When hexagonal Zr2Mo3Ir [P63/mmc] is calculated with DFT (PBEsol), the density of states within about 0.4 eV of the Fermi energy is 0.827 states/eV per atom.

We ran DFT (PBEsol) on Ag substituting for Ni (site 1 of 2) in Pd5Ni3 [P4/mmm] (16.7% Ag) and found that its density of states within about 0.4 eV of the Fermi energy is 1.417 states/eV per atom, its DOS spin polarization near E_F is -46.38 %, its net spin magnetic moment per cell is 6.698 μ_B and its maximum local spin moment is 0.850 μ_B.

When rhombohedral AgZn2Ga [R3m] is calculated with hybrid DFT (HSE06), the density of states within about 0.4 eV of the Fermi energy is 0.248 states/eV per atom, the Voigt–Reuss–Hill shear modulus is 18.92 GPa, the aggregate Young's modulus Y (VRH) is 52.30 GPa, the elastic stiffness constant C11 is 105.3 GPa, the elastic stiffness constant C12 is 60.49 GPa and the elastic stiffness constant C13 is 47.35 GPa.

When Se substituting for Te (next to 1 Bi and 5 Sn) in Sn4BiTe5 [I4/m] (1 in 15) is calculated with DFT (r2SCAN), the density of states within about 0.4 eV of the Fermi energy is 0.383 states/eV per atom.

We ran HISS on monoclinic Ti2TaNb8 [C2/m] and found that its density of states within about 0.4 eV of the Fermi energy is 1.143 states/eV per atom.

When monoclinic BaMg7Al5 [Cm] is calculated with hybrid DFT (HSE06), the density of states within about 0.4 eV of the Fermi energy is 0.330 states/eV per atom.

When tetragonal HfNbCN [P4mm] is calculated with DFT (PBEsol), the density of states within about 0.4 eV of the Fermi energy is 0.344 states/eV per atom, the Voigt–Reuss–Hill shear modulus is 178.9 GPa, the aggregate Young's modulus Y (VRH) is 445.4 GPa, the elastic stiffness constant C11 is 539.3 GPa, the elastic stiffness constant C12 is 224.1 GPa and the elastic stiffness constant C13 is 118.4 GPa.

When Sb(P) in monoclinic Sr4PSe2 [P21/m] (1 out of 4) is calculated with BLYP, the density of states within about 0.4 eV of the Fermi energy is 0.413 states/eV per atom.